Computed values

r2SCAN+rVV10 with HSE06 band edges run on orthorhombic InAsS3 (Cmc2_1, No. 36), In-site vacancy (remark: further charges may be stable) finished: (+2/−3) level relative to the valence band maximum = 0.47 eV, (+2/−3) level's depth below the conduction band minimum = 1.03 eV
DFT-HSE06 run on hexagonal Ag2HfF6 (P-62m, No. 189), H in an interstitial position finished: (+1/−1) level relative to the valence band maximum = 3.53 eV, (+1/−1) level's depth below the conduction band minimum = 1.04 eV
DD-RSH-CAM run on tetragonal ZnGa2GeN4 (I-42m, No. 121), N-site vacancy (remark: further charges may be stable) finished: (+3/+1) level relative to the valence band maximum = 0.69 eV, (+3/+1) level's depth below the conduction band minimum = 2.75 eV, (+1/0) level relative to the valence band maximum = 3.17 eV, (+1/0) level's depth below the conduction band minimum = 0.26 eV
DFT-HSE06 run on Sr2Bi2O5 (P21/m), Sr on Bi's site, site 2e at 0.62 0.25 0.04 finished: (+2/+1) level relative to the valence band maximum = 0.51 eV, (+2/+1) level's depth below the conduction band minimum = 2.71 eV, (+1/−1) level relative to the valence band maximum = 1.16 eV, (+1/−1) level's depth below the conduction band minimum = 2.05 eV
DFT-r2SCAN run on sinoite (disilicon dinitride oxide), B incorporated on the Si sublattice adjacent to a N-on-O antisite defect finished: (+2/+1) level relative to the valence band maximum = -0.27 eV, (+1/0) level relative to the valence band maximum = 0.03 eV, (0/−1) level relative to the valence band maximum = 1.27 eV, (−1/−2) level relative to the valence band maximum = 3.05 eV
DFT-HSE06 run on tetragonal AgCd2InSe4 (I-42m, No. 121), Sn incorporated on the In sublattice finished: (+1/0) level relative to the valence band maximum = 1.18 eV, (+1/0) level's depth below the conduction band minimum = 0.01 eV
DD-RSH-CAM run on X2-LSO (C2/c, No. 15), O-site vacancy, site (0.09, 0.49, 0.14), multiplicity 8, Wyckoff letter f (remark: further charges may be stable) finished: (+2/0) level relative to the valence band maximum = 4.93 eV, (+2/0) level's depth below the conduction band minimum = 3.11 eV
DFT-HSE06 run on hexagonal BaZn(CO3)F2 (P6_3/m, No. 176), H in an interstitial position finished: (+1/−1) level relative to the valence band maximum = 4.84 eV, (+1/−1) level's depth below the conduction band minimum = 2.31 eV
DFT-HSE06 run on Ruddlesden–Popper Nd2Ti2O5S2, N incorporated on the O sublattice, Wyckoff position 8g (0, 0.5, 0.1) (remark: 4f levels left out) finished: (0/−1) level relative to the valence band maximum = 0.00 eV, (0/−1) level's depth below the conduction band minimum = 2.03 eV
DFT-r2SCAN run on monoclinic HZO (Pc, No. 7), Mg incorporated on the Hf sublattice adjacent to an O-site vacancy, long-range-ordered alloy (remark: the host may rearrange around Mg_Hf–v_O(+2); a lower state of Mg_Hf–v_O(+2) may be missing) finished: (+2/0) level relative to the valence band maximum = 0.17 eV
DFT-HSE06 run on Zn3GaAlSe6 (R3), Ni on Zn's site finished: (0/−1) level relative to the valence band maximum = 1.82 eV, (0/−1) level's depth below the conduction band minimum = 0.76 eV
DFT-HSE06 run on tilasite (CaMg(AsO4)F), H in an interstitial position finished: (+1/−1) level relative to the valence band maximum = 4.45 eV, (+1/−1) level's depth below the conduction band minimum = 1.86 eV